Compound; Space group; Method; Remark; Result
YWN3; P2_1/m; r²SCAN; -; VB1–VB2 splitting 0.49 eV
Er2CF2; P-3m1; HSE06; 4f levels left out; computed electronic band gap 2.0 eV
C8H24Cl4N2Pd; P4_2/mnm; r²SCAN+rVV10; -; effective mass of electrons 5.10 m_e
Cs2AcCo2O6; R-3m; r²SCAN+U; -; "nearest-neighbour bond length d(Co–O) 1.73 Å; nearest-neighbour bond length d(Ac–O) 2.48 Å; nearest-neighbour bond length d(Cs–O) 3.25 Å"
Li2U2ZrS6; C2/m; r²SCAN; -; "site-projected magnetic moment of U 2.39 Bohr magnetons; site-projected magnetic moment of Zr 0.23 Bohr magnetons"
Y5Mg4In; P4/mmm; r²SCAN; -; "nearest-neighbour bond length d(Y–In) 3.27 Å; nearest-neighbour bond length d(Y–Mg) 3.28 Å"
Y2Se5; Cmcm; r²SCAN+rVV10; -; "interband imaginary permittivity ε″ at 0.5 eV 25; interband imaginary permittivity ε″ at 0.75 eV 6.7; interband imaginary permittivity ε″ at 1 eV 4.1; interband imaginary permittivity ε″ at 1.25 eV 2.9; interband imaginary permittivity ε″ at 1.5 eV 2.2; interband imaginary permittivity ε″ at 2 eV 1.6"
NaBiIn4S8; R3m; r²SCAN+rVV10; -; "EFG V_zz (Na) -0.42 ×10²¹ V/m²; electric field gradient asymmetry η at the sodium nucleus 0.00; magnitude of the Na quadrupole coupling constant 1.06 MHz; highest-frequency Na NQR line 0.528 MHz; EFG V_zz (Bi) -9.91 ×10²¹ V/m²; electric field gradient asymmetry η at the bismuth nucleus 0.00"